Calculated properties

With DFT (r2SCAN), we obtain for a P atom occupying a Si lattice site next to a B atom occupying a Ge lattice site in zinc-blende SiGe (F4̄3m) (an ordered alloy, charge 0, C3v symmetry, atom: the defect's B, with 1 P and 3 Si as neighbours) a single-atom spring constant k_max along the stiffest direction with all other atoms clamped of 11.7 eV/Å², an intermediate principal value of the onsite force-constant tensor Φii (all other atoms clamped) of 11.7 eV/Å² and a self-force constant along the softest principal axis with the rest of the lattice frozen of 9.11 eV/Å².
Calculations on an O atom occupying a C lattice site next to a B atom occupying a C lattice site in 4H-SiC (P6₃mc) (4H polytype, charge 0, Cs symmetry, atom: the defect's B, with 4 Si as neighbours) with DFT (r2SCAN) yield a single-atom spring constant k_max along the stiffest direction with all other atoms clamped of 28.8 eV/Å², an intermediate principal value of the onsite force-constant tensor Φii (all other atoms clamped) of 27.0 eV/Å² and a self-force constant along the softest principal axis with the rest of the lattice frozen of 21.8 eV/Å².
Calculations on a H interstitial next to a Be atom occupying an Al lattice site in AlN (aluminum nitride) (charge 0, C3v symmetry, atom: the defect's H, with 1 N as neighbours) with DFT (r2SCAN) yield a single-atom spring constant k_max along the stiffest direction with all other atoms clamped of 43.8 eV/Å², an intermediate principal value of the onsite force-constant tensor Φii (all other atoms clamped) of 1.66 eV/Å², a self-force constant along the softest principal axis with the rest of the lattice frozen of 1.46 eV/Å² and a decrease in harmonic zero-point energy on replacing hydrogen with deuterium of 83 meV.
With DFT (r2SCAN), we obtain for N on P's site next to Si on Ga's site in zinc-blende GaP (F-43m) (charge 0, C3v symmetry, atom: the defect's Si, with 1 N and 3 P as neighbours) a single-atom spring constant k_max along the stiffest direction with all other atoms clamped of 15.2 eV/Å², an intermediate principal value of the onsite force-constant tensor Φii (all other atoms clamped) of 11.7 eV/Å² and a self-force constant along the softest principal axis with the rest of the lattice frozen of 11.7 eV/Å².
Calculations on a Ta atom occupying a W lattice site next to a Cl atom occupying a Se lattice site in 2H-WSe₂ (2H polytype, at the measured lattice, charge 0, Cs symmetry, atom: the defect's Cl, with 2 W and 1 Ta as neighbours) with DFT (r2SCAN) yield a single-atom spring constant k_max along the stiffest direction with all other atoms clamped of 10.1 eV/Å², an intermediate principal value of the onsite force-constant tensor Φii (all other atoms clamped) of 9.64 eV/Å² and a self-force constant along the softest principal axis with the rest of the lattice frozen of 9.31 eV/Å².
Calculations on P on Si's site in ZrSiO4 (I41/amd) (charge -1, Cs symmetry, atom: the defect's P, with 3 O and 1 Si as neighbours) with DFT (r2SCAN) yield a single-atom spring constant k_max along the stiffest direction with all other atoms clamped of 60.3 eV/Å², an intermediate principal value of the onsite force-constant tensor Φii (all other atoms clamped) of 38.8 eV/Å² and a self-force constant along the softest principal axis with the rest of the lattice frozen of 36.3 eV/Å².
With DFT (r2SCAN), we obtain for a H interstitial next to a C atom occupying an O lattice site in HfO₂ (hafnium oxide) (Pca2₁) (charge +3, at a 3-fold site of O, C1 symmetry, atom: the defect's H, with 1 C and 2 Hf as neighbours) a single-atom spring constant k_max along the stiffest direction with all other atoms clamped of 31.7 eV/Å², an intermediate principal value of the onsite force-constant tensor Φii (all other atoms clamped) of 6.52 eV/Å², a self-force constant along the softest principal axis with the rest of the lattice frozen of 4.26 eV/Å² and a decrease in harmonic zero-point energy on replacing hydrogen with deuterium of 94 meV.
With DFT (r2SCAN), we obtain for Al on Zn's site next to interstitial H in zinc-blende ZnSe (F-43m) (charge 0, C3v symmetry, atom: the defect's Al, with 1 H and 4 Se as neighbours) a single-atom spring constant k_max along the stiffest direction with all other atoms clamped of 11.1 eV/Å², an intermediate principal value of the onsite force-constant tensor Φii (all other atoms clamped) of 10.5 eV/Å² and a self-force constant along the softest principal axis with the rest of the lattice frozen of 10.4 eV/Å².
With DFT (r2SCAN), we obtain for N on O's site next to interstitial H in rhombohedral LaAlO3 (R-3c) (charge 0, C1 symmetry, atom: the defect's N, with 1 H, 2 Al and 2 La as neighbours) a single-atom spring constant k_max along the stiffest direction with all other atoms clamped of 50.3 eV/Å², an intermediate principal value of the onsite force-constant tensor Φii (all other atoms clamped) of 20.9 eV/Å² and a self-force constant along the softest principal axis with the rest of the lattice frozen of 9.81 eV/Å².
Calculations on a H interstitial next to Mg on a lattice site in cubic diamond (C) (charge -1, Cs symmetry, atom: the defect's Mg, with 1 H and 10 C as neighbours) with DFT (r2SCAN) (remark: may depend on the cell's size and k-points) yield a single-atom spring constant k_max along the stiffest direction with all other atoms clamped of 49.3 eV/Å², an intermediate principal value of the onsite force-constant tensor Φii (all other atoms clamped) of 43.6 eV/Å² and a self-force constant along the softest principal axis with the rest of the lattice frozen of 16.7 eV/Å².
Calculations on an O interstitial next to Al on a lattice site in Ge (at the measured lattice, charge -1, Cs symmetry, atom: the defect's O, with 1 Al and 1 Ge as neighbours) with DFT (r2SCAN) yield a single-atom spring constant k_max along the stiffest direction with all other atoms clamped of 44.2 eV/Å², an intermediate principal value of the onsite force-constant tensor Φii (all other atoms clamped) of 6.98 eV/Å² and a self-force constant along the softest principal axis with the rest of the lattice frozen of 0.97 eV/Å².
Calculations on a N atom occupying an O lattice site next to a N atom occupying an O lattice site in MgO (magnesium oxide) (charge +2, D2h symmetry, atom: the other of the defect's two N, with 1 N and 4 Mg as neighbours) with DFT (r2SCAN) yield a single-atom spring constant k_max along the stiffest direction with all other atoms clamped of 45.4 eV/Å², an intermediate principal value of the onsite force-constant tensor Φii (all other atoms clamped) of 19.0 eV/Å² and a self-force constant along the softest principal axis with the rest of the lattice frozen of 7.66 eV/Å².
Calculations on a Ti atom occupying a Ga lattice site next to a Be atom occupying a Ga lattice site in β-Ga₂O₃ (charge 0, at a 4-fold site of Ga and a 6-fold site of Ga, C1 symmetry, atom: the defect's Be, with 4 O as neighbours) with DFT (r2SCAN) yield a single-atom spring constant k_max along the stiffest direction with all other atoms clamped of 17.5 eV/Å², an intermediate principal value of the onsite force-constant tensor Φii (all other atoms clamped) of 12.1 eV/Å² and a self-force constant along the softest principal axis with the rest of the lattice frozen of 5.33 eV/Å².
Calculations on a H interstitial next to a S atom occupying a P lattice site in InP (indium phosphide) (charge 0, C3v symmetry, atom: the defect's S, with 3 In as neighbours) with DFT (r2SCAN) (remark: the structure may be metastable in r2SCAN) yield a single-atom spring constant k_max along the stiffest direction with all other atoms clamped of 7.33 eV/Å², an intermediate principal value of the onsite force-constant tensor Φii (all other atoms clamped) of 7.31 eV/Å² and a self-force constant along the softest principal axis with the rest of the lattice frozen of 3.70 eV/Å².